Simulation summary

Within r²SCAN, a (11-20)-oriented LaAlSi2 surface in P-3m1 (10.4 Å thick film) is found to have a work function Φ of 3.57 eV.
A (110) film of MnAu2Zn (about 9 Å thick, with Pt for the outermost Au) was studied in AM05, where its work function Φ equals 4.58 eV.
a (110)-oriented AgCu3 surface in P4/mmm (9.5 Å thick film) was studied in r²SCAN, where its work function Φ equals 4.44 eV.
The (010) surface of Hf2ZrCoCu2Al3 in Amm2 (5.6 Å film) was studied in HSE12s, where its work function Φ equals 3.36 eV.
Within r²SCAN+SOC, the (110) surface of ScHfZn2 in P4/mmm (4.6 Å film) is found to have a work function Φ of 3.70 eV.
A film, in (110) orientation, of Y5RuCu4 (approx. thickness 7 Å, Ag instead of the outermost Cu) was studied in HSE, where its work function Φ equals 3.53 eV.
The (100) surface of Co2PtNi4 in Imm2 (3.8 Å film) was studied in r²SCAN, where its work function Φ equals 4.50 eV.
Within r²SCAN, a (10-10)-oriented YZn2Ga surface in P6_3/mmc (7.4 Å thick film) is found to have a work function Φ of 3.00 eV.
a (001)-oriented Nb4SbSe8 surface in F-43m (15.8 Å thick film) was studied in r²SCAN+D3(BJ), where its work function Φ equals 4.84 eV.
The (100) surface of SrPdAuSn2 in P4/nmm (4.7 Å film) was studied in GGA-PBEsol, where its work function Φ equals 3.46 eV.
a (110)-oriented IrRh4 surface in I4/m (12.7 Å thick film) was studied in DFT-LDA, where its work function Φ equals 4.67 eV.
Within GGA-PBEsol, a (110)-oriented HfRu2Ge surface in Fm-3m (6.6 Å thick film) is found to have a work function Φ of 4.34 eV.
The (101) surface of Ba2LaRh in P4/nmm (12.0 Å film) was studied in HSE (remark: doubtful), where its work function Φ equals 2.38 eV.
Within v2-sregTM, a (110)-oriented ThSb surface in Pm-3m (10.8 Å thick film) is found to have a work function Φ of 3.61 eV.
The (100) surface of TbNi2B2C in I4/mmm (5.2 Å film) was studied in HSE, where its work function Φ equals 3.84 eV.
Within r²SCAN, a (11-20)-oriented ScVB4 surface in P6/mmm (9.1 Å thick film) is found to have a work function Φ of 4.57 eV.